Computed values

| Formula | Case | Functional | Remark | Surface-modification-induced change in vacuum level relative to the electrostatic potential at the slab center [eV] |
|---|---|---|---|---|
| anatase TiO₂(001) following replacement of oxygen by fluorine on the bare surface, 7.0 O/nm² removed and 2 F added per O | lateral cell area of 1.28 nm² | HSE06//r2SCAN+rVV10 | the starting surface has a lower form | 2.31 |
| initially bare α-quartz SiO2(0001), closed by siloxane bridges, after replacing 1.4 O per nm² by 2 Cl each | 1.44 nm² cell | rev-vdW-DF2//r2SCAN+rVV10 | a rebuilt layer, which a real surface needn't reach | 0.00 |
| β-Si3N4(0001) with 6.0 OH and 6.0 NH per nm², after replacing 6.0 OH per nm² by Br | 1.50 nm² cell | HSE06//r2SCAN+rVV10 | the starting surface has a lower form | -0.16 |
| initially bare 4H-SiC(11-20) after adsorption of 3.7 HBr per nm² | lateral cell area of 1.07 nm² | HSE06//r2SCAN+rVV10 | r2SCAN+rVV10 missed its lab check on level shifts | 0.34 |
| F-substituted rutile GeO₂(110) (initially bare, 5.6 O/nm² replaced, 2 F per O) | lateral cell area of 1.07 nm² | rev-vdW-DF2//r2SCAN+rVV10 | sensitive to the slab's thickness | 1.32 |
| initially bare GaAs(110), after adsorbing 17.7 Br per nm² | 1.35 nm² cell | HSE06//r2SCAN+rVV10 | a lower structure may exist; a rebuilt layer, which a real surface needn't reach; r2SCAN+rVV10 missed its lab check on level shifts | 0.64 |
| bare SrO-terminated tetragonal SrTiO₃(001) after adsorption of 5.0 HBr per nm² | lateral cell area of 1.21 nm² | HSE06//r2SCAN+rVV10 | a rebuilt layer, which a real surface needn't reach | 2.95 |
| a rearranged form of bare monoclinic ZrO2(001), after replacing 0.9 O per nm² by S | 1.07 nm² cell | rev-vdW-DF2//r2SCAN+rVV10 | - | 0.10 |
| diamond(100)-(2×1):H (one H on each dimer atom) with 1.0 HCl/nm² adsorbed | lateral cell area of 1.01 nm² | rev-vdW-DF2//r2SCAN+rVV10 | a rebuilt layer, which a real surface needn't reach; r2SCAN+rVV10 missed its lab check on level shifts | 0.33 |
| initially bare (100)-oriented MgO after a surface uptake of 8.5 × 10¹⁴ HCl/cm² | lateral cell area of 1.41 nm² | rev-vdW-DF2//r2SCAN+rVV10 | a rebuilt layer, which a real surface needn't reach | 1.75 |
| bixbyite-type Y₂O₃(111) with 9.3 HCl per nm² adsorbed on the clean surface | lateral cell area of 1.94 nm² | r2SCAN+rVV10 | a rebuilt layer, which a real surface needn't reach | 1.50 |
| a rearranged form of fluorinated wurtzite ZnO(10-10), with F, after replacing 0.7 O per nm² by 2 F each | 1.34 nm² cell | RPBE//r2SCAN+rVV10 | - | 0.02 |
| initially unpassivated silicon (111), 2×2 adatom model with rest atoms, after adsorbing 11.7 iodine atoms per nm² | lateral cell area of 1.53 nm² | rev-vdW-DF2//r2SCAN+rVV10 | a rebuilt layer, which a real surface needn't reach; r2SCAN+rVV10 missed its lab check on level shifts | 0.90 |